{"formula": "Sr3CaZn2N4", "sg": "Amm2, orthorhombic", "xc": "PBEsol", "mean distance from Sr to its 5 nearest neighbours [Å]": 2.640}